{"compound": "amorphous TiO2 surface with an OH density of 4.1 nm⁻²", "system": "reaction MoCl5 → MoCl4* + Cl* at a full inhibitor layer of acetylacetone (enol) (bound by Hacac + OH* → C5H7O2* + H2O; 2.0 per nm²), less one molecule per cell,, 1.46 nm² supercell, gas pressure 10 Pa", "method": "transition-state theory on rev-vdW-DF2//r2SCAN+rVV10", "remark": "not checked against measurements; from a constrained structure, not a true saddle; one patch of a glass that a learned potential made; the true top may be higher; with estimated vibrations", "log10 of the rate constant of the reaction from the adsorbed state in s⁻¹ (400 °C)": 7.4}
{"compound": "pristine TiN(100)", "system": "reaction [C6H6N]* + MoO2Br2 → Br* + [C6H6N]MoO2Br at a full inhibitor layer of aniline (bound by aniline → C6H6N* + ½ H2; 4.5 per nm²), 1.78 nm² supercell, gas pressure 10 Pa", "method": "transition-state theory on rev-vdW-DF2//r2SCAN+rVV10", "remark": "not checked against measurements; from a constrained structure, not a true saddle; its electronic state is in doubt; the top may be a constrained point on the way into the layer; with estimated vibrations", "log10 of the rate constant of the reaction from the adsorbed state in s⁻¹ (400 °C)": -5.3}
{"compound": "amorphous HfO2 surface with an OH density of 6.7 nm⁻²", "system": "reaction Ru(EtCp)2 → Ru(EtCp)* + EtCp* (Ru(EtCp)2 = bis(ethylcyclopentadienyl)ruthenium), 1.19 nm² supercell, gas pressure 10 Pa", "method": "transition-state theory on HSE06-D3(BJ)//r2SCAN+rVV10", "remark": "r2SCAN+rVV10 missed its lab check on sticking probabilities; crowded by its periodic images; one patch of a glass that a learned potential made; the saddle may be that of another motion; with estimated vibrations", "log10 of the rate constant of the reaction from the adsorbed state in s⁻¹ (250 °C)": -19.7}
{"compound": "clean (0001) surface of cobalt", "system": "reaction Hf(NMe2)4 → C8H23HfN4* + H* (by C-H scission; Hf(NMe2)4 = tetrakis(dimethylamido)hafnium) at a full inhibitor layer of butanethiol (bound by BuSH → C4H9S* + ½ H2; 6.1 per nm²), 1.47 nm² supercell, gas pressure 10 Pa", "method": "transition-state theory on rev-vdW-DF2//r2SCAN+rVV10", "remark": "not checked against measurements; a surface atom is drawn up, over an unknown barrier; from a constrained structure, not a true saddle; with estimated vibrations", "log10 of the rate constant of the reaction from the adsorbed state in s⁻¹ (250 °C)": -42.3}
{"compound": "amorphous SiO2 surface with an OH density of 4.1 nm⁻²", "system": "reaction MoF6 → MoF5* + F* at a full inhibitor layer of butylphosphonic acid (bound by BuPO3H2 + OH* → PC4H10O3* + H2O; 3.4 per nm²), less one molecule per cell,, 1.45 nm² supercell, gas pressure 10 Pa", "method": "transition-state theory on HSE06-D3(BJ)//r2SCAN+rVV10", "remark": "not checked against measurements; an unconfirmed saddle; one patch of a glass that a learned potential made; the slab has a lower form; with estimated vibrations", "log10 of the rate constant of the reaction from the adsorbed state in s⁻¹ (400 °C)": 0.4}
{"compound": "amorphous Si3N4 with 4.3×10¹⁴ cm⁻² NH2 and 4.3×10¹⁴ cm⁻² NH", "system": "reaction RuO4 → RuO4* (in which the surface's Si-N bond parts) at a full inhibitor layer of HCOOH (bound by HCOOH + NH2* → CHO2* + NH3; 4.3 per nm²), 1.16 nm² supercell, gas pressure 10 Pa", "method": "transition-state theory on rev-vdW-DF2//r2SCAN+rVV10", "remark": "not checked against measurements; from a constrained structure, not a true saddle; its edge-sharing tetrahedra may be unusually reactive; one patch of a glass that a learned potential made; other bonds change too; the slab has a lower form; with estimated vibrations", "log10 of the rate constant of the reaction from the adsorbed state in s⁻¹ (250 °C)": -23.9}
{"compound": "bare Mo(110)", "system": "reaction [C5H7O2]* + Mo(PhEt)2 → [C5H7O2]Mo(PhEt)* + PhEt (Mo(PhEt)2 = bis(ethylbenzene)molybdenum) at a full inhibitor layer of acetylacetone (enol) (bound by Hacac → C5H7O2* + ½ H2; 3.3 per nm²), less one molecule per cell,, 1.54 nm² cell, gas at 10 Pa", "method": "transition-state theory on optB88-vdW//r2SCAN+rVV10", "remark": "not checked against measurements; an upper limit; from a constrained structure, not a true saddle; with estimated vibrations", "log10 of the rate constant of the reaction from the adsorbed state in s⁻¹ (250 °C)": -4.3}
{"compound": "amorphous InGaZnO4 surface with an OH density of 6.9 nm⁻²", "system": "reaction HfCl4 → HfCl3* + Cl* at a full inhibitor layer of (dimethylamino)trimethylsilane (bound by SiMe3(NMe2) + H* → SiC3H9* + C2H7N; 3.4 per nm²), 1.16 nm² supercell, gas pressure 10 Pa", "method": "transition-state theory on rev-vdW-DF2//r2SCAN+rVV10", "remark": "not checked against measurements; from a constrained structure, not a true saddle; one patch of a glass that a learned potential made; the slab has a lower form; with estimated vibrations", "log10 of the rate constant of the reaction from the adsorbed state in s⁻¹ (250 °C)": -4.2}
{"compound": "Cu native-oxide surrogate, Cu2O(100) with 5.6 bridging OH per square nanometer", "system": "reaction MoOCl4 → MoOCl3* + Cl*, 1.43 nm² supercell, gas pressure 10 Pa", "method": "transition-state theory on HSE06-D3(BJ)//r2SCAN+rVV10", "remark": "r2SCAN+rVV10 missed its lab check on sticking probabilities; a spin crossing wasn't calculated; an electron probably moves on adsorption; its electronic state is in doubt", "log10 of the rate constant of the reaction from the adsorbed state in s⁻¹ (250 °C)": 6.4}
{"compound": "ruthenium (0001) surface with an ordered (2×2) oxygen adlayer in hcp hollows at 1/4 monolayer coverage", "system": "reaction MoOCl4 → MoCl4* + O*, 1.01 nm² supercell, gas pressure 10 Pa", "method": "transition-state theory on optB88-vdW//r2SCAN+rVV10", "remark": "r2SCAN+rVV10 missed its lab check on sticking probabilities; a higher saddle may lie on the way; with estimated vibrations", "log10 of the rate constant of the reaction from the adsorbed state in s⁻¹ (250 °C)": 6.2}
{"compound": "clean (111) surface of copper", "system": "reaction Hf(OtBu)4 → Hf(OtBu)3* + OtBu* (Hf(OtBu)4 = tetrakis(tert-butoxo)hafnium) at a full inhibitor layer of 3-hexyne (bound by hexyne → C6H9* + ½ H2; 2.7 per nm²), less one molecule per cell,, 1.48 nm² supercell, gas pressure 10 Pa", "method": "transition-state theory on rev-vdW-DF2//r2SCAN+rVV10", "remark": "not checked against measurements; the inhibitors move aside, over an unknown barrier; with estimated vibrations", "log10 of the rate constant of the reaction from the adsorbed state in s⁻¹ (250 °C)": -8.9}
{"compound": "clean (110) surface of tungsten", "system": "reaction Mo(CO)6 → Mo(CO)5* + CO* at a full inhibitor layer of hexanethiol (bound by HexSH → C6H13S* + ½ H2; 6.1 per nm²), 1.48 nm² supercell, gas pressure 10 Pa", "method": "transition-state theory on optB88-vdW//r2SCAN+rVV10", "remark": "not checked against measurements; from a constrained structure, not a true saddle; other bonds change too; the inhibitors move aside, over an unknown barrier; the top may be a constrained point on the way into the layer; with estimated vibrations", "log10 of the rate constant of the reaction from the adsorbed state in s⁻¹ (250 °C)": -23.3}
{"compound": "amorphous Al2O3 surface with an OH density of 7.2 nm⁻²", "system": "reaction [C2H3O2]* + MoOF4 → F* + [C2H3O2]MoOF3* at a full inhibitor layer of acetic acid (bound by AcOH + OH* → C2H3O2* + H2O; 5.4 per nm²), less one molecule per cell,, 1.11 nm² supercell, gas pressure 10 Pa", "method": "transition-state theory on rev-vdW-DF2//r2SCAN+rVV10", "remark": "not checked against measurements; an unconfirmed saddle; one patch of a glass that a learned potential made; the reference layer relaxed to a lower form; the slab has a lower form; with estimated vibrations", "log10 of the rate constant of the reaction from the adsorbed state in s⁻¹ (400 °C)": 6.9}
{"compound": "native oxide of Co metal (wurtzite CoO(0001) model, 5.7 bridging OH groups per nm²)", "system": "reaction [C6H5N]H* + Hf(NMe2)4 → [C6H5N]Hf(NMe2)3* + HNMe2 (Hf(NMe2)4 = tetrakis(dimethylamido)hafnium) at a full inhibitor layer of aniline (bound by aniline + OH* → C6H6N* + H2O; 3.6 per nm²), 1.40 nm² supercell, gas pressure 10 Pa", "method": "transition-state theory on optB88-vdW//r2SCAN+rVV10", "remark": "not checked against measurements; this method nearly closes the oxide's gap; with estimated vibrations", "log10 of the rate constant of the reaction from the adsorbed state in s⁻¹ (250 °C)": -15.6}
{"compound": "amorphous Si2N2O (1.7 NH2/nm², 3.4 OH/nm², 3.4 NH/nm²)", "system": "reaction N-H* + SiH3Cl → N-SiH3* + HCl, 1.18 nm² supercell, gas pressure 10 Pa", "method": "transition-state theory on optB88-vdW//r2SCAN+rVV10", "remark": "r2SCAN+rVV10 missed its lab check on sticking probabilities; its edge-sharing tetrahedra may be unusually reactive; one patch of a glass that a learned potential made; the saddle may be that of another motion; the slab has a lower form", "log10 of the rate constant of the reaction from the adsorbed state in s⁻¹ (250 °C)": 4.7}
{"compound": "hydroxylated monoclinic ZrO2(-111) facet bearing 4.5 bridging OH groups per square nanometer", "system": "reaction [C5H13O2Si]* + Ru(tmm)(CO)3 → [C5H13O2Si]Ru(tmm)(CO)2* + CO (Ru(tmm)(CO)3 = tricarbonyl(trimethylenemethane)ruthenium) at a full inhibitor layer of trimethoxy(propyl)silane (bound by Si(nPr)(OMe)3 + H* → SiC5H13O2* + CH4O; 2.3 per nm²), less one molecule per cell,, 1.33 nm² supercell, gas pressure 10 Pa", "method": "transition-state theory on ωB97M-V//r2SCAN+rVV10", "remark": "not checked against measurements; from a constrained structure, not a true saddle; with estimated vibrations", "log10 of the rate constant of the reaction from the adsorbed state in s⁻¹ (250 °C)": -20.9}
{"compound": "OH-terminated a-MoO3 (4.1 OH/nm²) as a model for molybdenum native oxide", "system": "reaction HfCp(NMe2)3 → Hf(C5H5)(NMe2)2* + NMe2* (HfCp(NMe2)3 = (cyclopentadienyl)tris(dimethylamido)hafnium), 1.46 nm² supercell, gas pressure 10 Pa", "method": "transition-state theory on optB88-vdW//r2SCAN+rVV10", "remark": "r2SCAN+rVV10 missed its lab check on sticking probabilities; a lower path may exist; an electron probably moves on adsorption; its electronic state is in doubt; one patch of a glass that a learned potential made; the path was followed in a higher electronic state; with estimated vibrations", "log10 of the rate constant of the reaction from the adsorbed state in s⁻¹ (250 °C)": 7.8}
{"compound": "amorphous Ta2O5 surface with an OH density of 4.7 nm⁻²", "system": "reaction HfCp2Cl2 → Hf(C5H5)2Cl* + Cl* (HfCp2Cl2 = dichlorobis(cyclopentadienyl)hafnium), 1.27 nm² supercell, gas pressure 10 Pa", "method": "transition-state theory on rev-vdW-DF2//r2SCAN+rVV10", "remark": "this method missed its lab check on sticking probabilities; one patch of a glass that a learned potential made; the slab has a lower form", "log10 of the rate constant of the reaction from the adsorbed state in s⁻¹ (250 °C)": 7.1}